Computed values

[MACE-MPA-0 (machine-learned potential)] Hg2Be3S3Te2 [R3m]: lowest ω_opt(Γ) (< 0 if imaginary) = 19.12 cm^-1